monoclinic zirconium(IV) oxide, substitutional N on the O site next to substitutional Ta on the Zr site (N_O–Ta_Zr), energetically preferred configuration in each charge state; DFT-HSE06 (remark: not checked against measurements); defect relaxation volume in charge state -1 at E_F = E_VBM: -0.5 Å^3; relaxation volume at charge -1, Fermi level at the bottom of the conduction band: 0.1 Å^3
quartz (silicon(IV) oxide) in P3221, no. 154, substitutional As on the Si site next to a vacant Si site (As_Si–Va_Si), energetically preferred configuration in each charge state; DFT-r2SCAN (remark: depends on the cell's size; not checked against measurements); defect relaxation volume in charge state +1 at E_F = E_VBM: -6.8 Å^3; relaxation volume at charge +1, Fermi level at the bottom of the conduction band: 8.2 Å^3
wurtzite GaN in P63mc, F on N's site next to a vacancy of Ga, in its lowest form at each charge; DD-r²SCAN (remark: not checked against measurements); defect relaxation volume in charge state -1 at E_F = E_VBM: 4.3 Å^3; relaxation volume at charge -1, Fermi level at the bottom of the conduction band: -1.8 Å^3; linear strain dependence of the formation energy under in-plane biaxial tension on (001), defect charge -1, Fermi level pinned at the valence band edge: -71 meV/%; lowest slope of formation energy vs. tensile strain among defect orientations, uniaxial stress along [100], charge -1, Fermi level at the valence band maximum: -24 meV/%; maximum strain derivative of the defect formation energy over orientations, uniaxial tension along [100], charge state -1, Fermi level at the VBM: -24 meV/%
aluminium nitride, substitutional Hf on the Al site next to substitutional Hf on the Al site (Hf_Al–Hf_Al), energetically preferred configuration in each charge state; DD-r²SCAN (remark: the spin is unsure; not checked against measurements); defect relaxation volume for q = 0: 17.8 Å^3; rate of change of formation energy with (001) in-plane biaxial tensile strain at charge 0: -493 meV/%; rate of change of the formation energy with uniaxial-stress tensile strain along [100], q = 0, lowest value over orientations: -202 meV/%; dE_f/dε for uniaxial stress ∥ [100] (ε > 0 in tension, q = 0, max. over orientations): -123 meV/%
4H-carborundum in P63mc, no. 186, substitutional Mg on the Si site next to a Si-on-C antisite (Mg_Si–Si_C), energetically preferred configuration in each charge state; DD-r²SCAN (remark: not checked against measurements); defect relaxation volume in charge state +3 at E_F = E_VBM: 10.5 Å^3; relaxation volume at charge +3, Fermi level at the bottom of the conduction band: 11.9 Å^3; linear strain dependence of the formation energy under in-plane biaxial tension on (001), defect charge +3, Fermi level pinned at the valence band edge: -350 meV/%; lowest slope of formation energy vs. tensile strain among defect orientations, uniaxial stress along [100], charge +3, Fermi level at the valence band maximum: -268 meV/%; maximum strain derivative of the defect formation energy over orientations, uniaxial tension along [100], charge state +3, Fermi level at the VBM: -75 meV/%
gallium monoarsenide, Ga-on-As antisite next to substitutional Zn on the Ga site (Ga_As–Zn_Ga), energetically preferred configuration in each charge state; DFT-r2SCAN (remark: the spin is unsure); defect relaxation volume in charge state +1 at E_F = E_VBM: 6.8 Å^3; relaxation volume at charge +1, Fermi level at the bottom of the conduction band: 24.5 Å^3; linear strain dependence of the formation energy under in-plane biaxial tension on (001), defect charge +1, Fermi level pinned at the valence band edge: -35 meV/%; lowest slope of formation energy vs. tensile strain among defect orientations, uniaxial stress along [110], charge +1, Fermi level at the valence band maximum: -35 meV/%; maximum strain derivative of the defect formation energy over orientations, uniaxial tension along [110], charge state +1, Fermi level at the VBM: 0 meV/%
elemental silicon, C at a substitutional site next to Pt at a substitutional site (C_Si–Pt_Si), energetically preferred configuration in each charge state; DFT-r2SCAN; defect relaxation volume for q = 0: -27.6 Å^3; rate of change of formation energy with (001) in-plane biaxial tensile strain at charge 0: 211 meV/%; rate of change of the formation energy with uniaxial-stress tensile strain along [110], q = 0, lowest value over orientations: 34 meV/%; dE_f/dε for uniaxial stress ∥ [110] (ε > 0 in tension, q = 0, max. over orientations): 164 meV/%
magnesium monoxide, substitutional Al on the Mg site next to substitutional F on the O site (Al_Mg–F_O), energetically preferred configuration in each charge state; DFT-r2SCAN (remark: the pair may not be bound; not checked against measurements); defect relaxation volume in charge state +2 at E_F = E_VBM: 1.4 Å^3; relaxation volume at charge +2, Fermi level at the bottom of the conduction band: 21.0 Å^3; lowest (most negative or least positive) strain derivative of the formation energy among defect orientations, (001) biaxial tension, charge state +2, Fermi level at the valence band maximum: -30 meV/%; biaxial strain coefficient of the defect formation energy ((001) plane, tensile positive), highest value over all orientations, charge state +2, Fermi energy at the valence-band edge: 1 meV/%; lowest slope of formation energy vs. tensile strain among defect orientations, uniaxial stress along [110], charge +2, Fermi level at the valence band maximum: -14 meV/%; maximum strain derivative of the defect formation energy over orientations, uniaxial tension along [110], charge state +2, Fermi level at the VBM: 1 meV/%
zinc-blende InP in F-43m, Sc on In's site, in its lowest form at each charge; DFT-HSE06; defect relaxation volume for q = 0: 1.3 Å^3; rate of change of formation energy with (001) in-plane biaxial tensile strain at charge 0: -5 meV/%; formation energy change per unit tensile strain under [110] uniaxial stress, defect charge 0: -2 meV/%
theta-aluminum(III) oxide, substitutional S on the O site next to a vacant O site (S_O–Va_O), at the lowest point of the migration energy curve; DFT-PBEsol (remark: not checked against measurements); defect relaxation volume for q = 0: 7.4 Å^3
hexagonal lanthanum sesquioxide, substitutional Y on the La site next to interstitial O (Y_La–O_i), energetically preferred configuration in each charge state; DD-r²SCAN (remark: not checked against measurements); defect relaxation volume for q = 0: 6.8 Å^3; rate of change of formation energy with (001) in-plane biaxial tensile strain at charge 0: -6 meV/%; rate of change of the formation energy with uniaxial-stress tensile strain along [100], q = 0, lowest value over orientations: -35 meV/%; dE_f/dε for uniaxial stress ∥ [100] (ε > 0 in tension, q = 0, max. over orientations): 18 meV/%
beta-gallium sesquioxide in C2/m, no. 12, substitutional Ca on the Ga site next to substitutional Cl on the O site (Ca_Ga–Cl_O), energetically preferred configuration in each charge state; DFT-HSE06 (remark: not checked against measurements); defect relaxation volume for q = 0: 21.8 Å^3; rate of change of formation energy with (001) in-plane biaxial tensile strain at charge 0: -309 meV/%; formation energy change per unit tensile strain under [100] uniaxial stress, defect charge 0: -68 meV/%